DFT results

We ran GGA-PBE on a gallium-for-silicon substitution (Ga_Si) in LaMn₂Si₂ (I4/mmm) (1 in every 10 substituted) and found that its DOS near E_F (about ±0.4 eV) is 0.715 states/eV per atom, its spin polarization near the Fermi level is -25.16 %, its total magnetization of the cell is 18.55 μ_B and its maximum atom-resolved spin moment is 2.037 μ_B.
When a palladium-for-platinum substitution (Pd_Pt) in Pt₂Si₃ (P6₃/mmc) (1 in every 12 substituted) is calculated with PW91, the DOS near E_F (about ±0.4 eV) is 0.296 states/eV per atom.
We ran LDA on α-SnO (P4/nmm) and found that its DOS near E_F (about ±0.4 eV) is 0.051 states/eV per atom.
When NbMo₃S₈ (Pmm2) is calculated with LDA, the DOS near E_F (about ±0.4 eV) is 0.240 states/eV per atom.
When MoGeSi (Pnma) is calculated with GGA-PBE, the DOS near E_F (about ±0.4 eV) is 0.120 states/eV per atom.
When Cu substituting for Ni (site 1 of 2) in Ni3RuPt2 (C2/m) (16.7% Cu) is calculated with r²SCAN, the DOS near E_F (about ±0.4 eV) is 0.894 states/eV per atom, the spin polarization near the Fermi level is -39.14 %, the total magnetization of the cell is 7.673 μ_B and the maximum atom-resolved spin moment is 1.145 μ_B.
When LiSr3IrO6 (R-3c) is calculated with SCAN, the DOS near E_F (about ±0.4 eV) is 0.577 states/eV per atom and the maximum atom-resolved spin moment is 0.000 μ_B.
We ran GGA-PBE on a tungsten-for-vanadium substitution (W_V) in V₂NbC₃ (P-3m1) (12.5% W doping) and found that its DOS near E_F (about ±0.4 eV) is 0.493 states/eV per atom.
When a neutral Ni-on-Pt antisite in Fe6PtNi (P4/mmm) (32-atom cell) is calculated with r²SCAN, the DOS near E_F (about ±0.4 eV) is 0.682 states/eV per atom, the spin polarization near the Fermi level is -62.19 %, the total magnetization of the cell is 72.99 μ_B and the maximum atom-resolved spin moment is 2.977 μ_B.
When a gallium-for-platinum substitution (Ga_Pt) (next to 1 Ge, 2 Ir, 2 Pt and 5 Si) in IrPt₃GeSi₃ (Pm) (8.33% Ga doping) is calculated with LAK, the DOS near E_F (about ±0.4 eV) is 0.249 states/eV per atom.
When HfOs₂ (P6₃/mmc) is calculated with r²SCAN, the DOS near E_F (about ±0.4 eV) is 0.845 states/eV per atom.
We ran r²SCAN on a neutral H interstitial in Ir3SnO8 (P2/m) (24-atom cell) and found that its DOS near E_F (about ±0.4 eV) is 0.354 states/eV per atom.